r2SCAN+rVV10 shifted to the HSE06 gap run on orthorhombic Ca₅Sn₂As₆ in No. 55 finished: theoretical E_onset − Eg = 0.21 eV, direct absorption onset at α = 10 μm⁻¹ = 1.83 eV, linear absorption coefficient (direct transitions, 589 nm) = 22 per μm, theoretical maximum power conversion efficiency of a 0.5 μm thick solar cell from direct absorption = 22.5 %
r2SCAN+U shifted to the HSE06 gap run on monoclinic Mn₃NbO₈ in No. 9 finished: theoretical E_onset − Eg = 0.11 eV, direct absorption onset at α = 10 μm⁻¹ = 3.71 eV, linear absorption coefficient (direct transitions, 589 nm) = 0.00 per μm, theoretical maximum power conversion efficiency of a 0.5 μm thick solar cell from direct absorption = 13.4 %
r2SCAN shifted to the HSE06 gap run on monoclinic BiCuIrO₆ in No. 7 finished: theoretical E_onset − Eg = 0.14 eV, direct absorption onset at α = 10 μm⁻¹ = 1.35 eV, linear absorption coefficient (direct transitions, 589 nm) = 43 per μm, theoretical maximum power conversion efficiency of a 0.5 μm thick solar cell from direct absorption = 28.5 %
r2SCAN+U shifted to the HSE06 gap run on monoclinic Rb₄Fe₃F₁₂ in No. 12 finished: theoretical E_onset − Eg = 2.26 eV, direct absorption onset at α = 10 μm⁻¹ = 5.57 eV, linear absorption coefficient (direct transitions, 589 nm) = 0.00 per μm, theoretical maximum power conversion efficiency of a 0.5 μm thick solar cell from direct absorption = 0.0 %
r2SCAN+rVV10 shifted to the HSE06 gap run on orthorhombic Cs₃InBi₂ in No. 72 finished: theoretical E_onset − Eg = 0.24 eV, direct absorption onset at α = 10 μm⁻¹ = 1.56 eV, linear absorption coefficient (direct transitions, 589 nm) = 12 per μm, theoretical maximum power conversion efficiency of a 0.5 μm thick solar cell from direct absorption = 20.4 %
r2SCAN shifted to the HSE06 gap run on monoclinic Na₃Li₂TcO₆ in No. 12 finished: theoretical E_onset − Eg = 0.20 eV, direct absorption onset at α = 10 μm⁻¹ = 2.99 eV, linear absorption coefficient (direct transitions, 589 nm) = 0.00 per μm, theoretical maximum power conversion efficiency of a 0.5 μm thick solar cell from direct absorption = 6.0 %
r2SCAN shifted to the HSE06 gap run on monoclinic KFePd₃O₈ in No. 8 finished: theoretical E_onset − Eg = 0.01 eV, direct absorption onset at α = 10 μm⁻¹ = 2.23 eV, linear absorption coefficient (direct transitions, 589 nm) = 8.2 per μm, theoretical maximum power conversion efficiency of a 0.5 μm thick solar cell from direct absorption = 22.5 %
r2SCAN+rVV10 shifted to the HSE06 gap run on Sr2PbUS6 in R3 finished: theoretical E_onset − Eg = 0.48 eV, direct absorption onset at α = 10 μm⁻¹ = 2.31 eV, linear absorption coefficient (direct transitions, 589 nm) = 3.7 per μm, theoretical maximum power conversion efficiency of a 0.5 μm thick solar cell from direct absorption = 17.2 %
r2SCAN+rVV10 shifted to the HSE06 gap run on C12H24Br2FeN24O6 in P-1 finished: theoretical E_onset − Eg = 0.00 eV, direct absorption onset at α = 10 μm⁻¹ = 1.98 eV, linear absorption coefficient (direct transitions, 589 nm) = 16 per μm, theoretical maximum power conversion efficiency of a 0.5 μm thick solar cell from direct absorption = 19.3 %
r2SCAN+rVV10 shifted to the HSE06 gap run on monoclinic Hg₂TeBr₃ in No. 14 finished: theoretical E_onset − Eg = 0.16 eV, direct absorption onset at α = 10 μm⁻¹ = 3.08 eV, linear absorption coefficient (direct transitions, 589 nm) = 0.00 per μm, theoretical maximum power conversion efficiency of a 0.5 μm thick solar cell from direct absorption = 6.6 %
r2SCAN shifted to the HSE06 gap run on MgZrSe2 in P63/mmc finished: theoretical E_onset − Eg = 0.68 eV, direct absorption onset at α = 10 μm⁻¹ = 1.54 eV, linear absorption coefficient (direct transitions, 589 nm) = 46 per μm, theoretical maximum power conversion efficiency of a 0.5 μm thick solar cell from direct absorption = 12.3 %
r2SCAN+rVV10 shifted to the HSE06 gap run on AgHgBr3 in Cmc21 finished: theoretical E_onset − Eg = 0.59 eV, direct absorption onset at α = 10 μm⁻¹ = 3.45 eV, linear absorption coefficient (direct transitions, 589 nm) = 0.064 per μm, theoretical maximum power conversion efficiency of a 0.5 μm thick solar cell from direct absorption = 10.0 %